DFT results

Task: estimate the HISS result for Lu₂ZnO₄ (space group C2/m, #12).
Answer: computed width of the largest electronic gap close to E_F 5.235 eV and computed energy gap between occupied and unoccupied states 5.235 eV

Task: estimate the LDA result for the (100) facet of MgInAl (space group P4/nmm, #129) (slab thickness = 10.8 Å).
Answer: work function Φ 4.06 eV

Task: estimate the GGA-PBEsol result for TaV3Pt8Ni4 (space group I222).
Answer: computed band gap E_g 0.00 eV

Task: estimate the optB86b-vdW+U+SOC result for substitutional Ce on the Sr site in scheelite-type SrMoO₄ (1-in-4 replacement).
Answer: net magnetic moment of the simulation cell (spin only) 1.944 μB, maximum atom-resolved spin moment 0.952 μB and magnitude of the largest atomic orbital magnetic moment 0.580 μB

Task: estimate the N12 result for substitutional Y on the Ba site in BaCa₂Mg (space group C2/m, #12) (1-in-8 replacement).
Answer: mean density of states in a window of roughly ±0.4 eV centred on E_F 1.159 states/eV per atom

Q: What does HSE give for the (10-10) surface of Y3PSe2 (space group P-3m1) (13.8 Å film)?
A: The work function Φ is 3.43 eV.

Q: What does HSE give for the (101) facet of Pd₄Si (space group P4/nbm, #125) (slab thickness = 9.1 Å)?
A: The work function Φ is 4.74 eV.

Q: What does MACE-MPA-0 (machine-learned potential) give for substitutional Sn on the Cu site (site 1 of 2) in enargite-type Cu₃PS₄ (1-in-12 replacement)?
A: The energy of substitution is 0.97 eV.

Task: estimate the BLYP result for substitutional Cd on the Pd site (site 4 of 4) in Sc₃Pd₇ (space group P1̄, #2) (1-in-21 replacement) (remark: doubtful: it includes the strain energy of another functional's geometry).
Answer: energy of substitution 0.70 eV

Task: estimate the HSE result for the (112̄0) facet of KInSbH (space group R3m, #160) (slab thickness = 6.8 Å).
Answer: computed band gap E_g 1.06 eV

Task: estimate the BEEF-vdW result for Mg4Hf2Zr2Cu3AgIn4 (space group Cmm2) (remark: doubtful: it includes the strain energy of another functional's geometry).
Answer: ΔE_f -0.03 eV atom⁻¹

Task: estimate the PBEsol+D3(BJ) result for ordered ZnSe₀.₅Te₀.₅ (space group P3m1, #156).
Answer: computed width of the largest electronic gap close to E_F 0.417 eV and computed energy gap between occupied and unoccupied states 0.417 eV
Experiment gives ZnSe0.5Te0.5 (alloy, F-43m) a band gap of 2.12 eV.